a single Ni adatom on Au(111) was studied in GGA-PBEsol (remark: the same calculation in r2SCAN+rVV10 missed its lab check on barriers), where its hopping diffusion barrier in the easiest direction equals 0.155 eV and its barrier for exchange with a surface atom equals 0.927 eV.
a titanium adatom on tungsten (100) was studied in GGA-PBEsol (remark: the same calculation in r2SCAN+rVV10 missed its lab check on barriers), where its hopping diffusion barrier in the easiest direction equals 1.127 eV and its hopping diffusion barrier in the second easiest direction equals 1.197 eV.
an individual vanadium atom adsorbed on Si(111) whose outermost atoms are each terminated by one chlorine atom was studied in GGA-PBEsol (remark: the same calculation in r2SCAN+rVV10 missed its lab check on barriers; the adatom is metastable, as it's lower once it enters or rearranges the surface; it may sink or react before it hops), where its hopping diffusion barrier in the easiest direction equals 0.633 eV.
a germanium adatom on copper (111) was studied in GGA-PBEsol (remark: the same calculation in r2SCAN+rVV10 missed its lab check on barriers), where its hopping diffusion barrier in the easiest direction equals 0.067 eV.
Within RPBE, a single Ge adatom on Ru(0001), with a full layer of H in fcc hollows (remark: the same calculation in r2SCAN+rVV10 missed its lab check on barriers) is found to have a hopping diffusion barrier in the easiest direction of 0.917 eV.
Ir/ML-WSe2 (single adatom) at 3% biaxial tension was studied in GGA-PBEsol (remark: the same calculation in r2SCAN+rVV10 missed its lab check on barriers), where its hopping diffusion barrier in the easiest direction equals 1.605 eV.
Within r2SCAN+rVV10, a single S atom adsorbed on monolayer 1T-HfS2 (remark: this method missed its lab check on barriers) is found to have a hopping diffusion barrier in the easiest direction of 0.605 eV.
a single Ni atom adsorbed on monolayer 1T-SnS2 was studied in r2SCAN+rVV10 (remark: this method missed its lab check on barriers; may depend on the cell and k-mesh), where its hopping diffusion barrier in the easiest direction equals 1.612 eV.
an isolated Al adatom on fully H-terminated diamond(111), one H per top C atom was studied in r2SCAN+rVV10 (remark: this method missed its lab check on barriers; a lower point lies beside this saddle), where its hopping diffusion barrier in the easiest direction equals 0.003 eV.
Within GGA-PBEsol, a single P adatom on Re(0001) (remark: the same calculation in r2SCAN+rVV10 missed its lab check on barriers) is found to have a hopping diffusion barrier in the easiest direction of 0.219 eV.
Within RPBE, a single Al adatom on Ag(111) under 3% of biaxial tension (remark: not checked against measurements) is found to have a hopping diffusion barrier in the easiest direction of 0.006 eV and a barrier for exchange with a surface atom of 0.223 eV.